Calculations on vanadium substituting for silicon in β-trisilicon tetranitride [P6$_3$/m] (net spin 1 μB at charge 0 and 2 μB at charge -1) with HISS (remark: such values missed their lab check) yield a reorganization energy in charge state 0, from the optimized geometry of charge state -1 of 0.87 eV, an electron–phonon coupling strength (Huang–Rhys factor) in charge state 0, from the geometry of charge state -1 of 11, a ħω_eff, charge state q = 0, along the 0/-1 configuration coordinate of 75 meV, a reorganization energy in charge state -1, from the optimized geometry of charge state 0 of 0.89 eV, an electron–phonon coupling strength (Huang–Rhys factor) in charge state -1, from the geometry of charge state 0 of 11 and a ħω_eff, charge state q = -1, along the 0/-1 configuration coordinate of 72 meV. Calculations on tin substituting for zinc in zinc blende ZnS (net spin 1 μB at charge +1 and 0 μB at charge 0) with HSE (remark: such values missed their lab check) yield a reorganization energy in charge state +1, from the optimized geometry of charge state 0 of 0.64 eV, an electron–phonon coupling strength (Huang–Rhys factor) in charge state +1, from the geometry of charge state 0 of 51, a ħω_eff, charge state q = +1, along the +1/0 configuration coordinate of 11 meV, a reorganization energy in charge state 0, from the optimized geometry of charge state +1 of 0.61 eV, an electron–phonon coupling strength (Huang–Rhys factor) in charge state 0, from the geometry of charge state +1 of 41 and a ħω_eff, charge state q = 0, along the +1/0 configuration coordinate of 13 meV.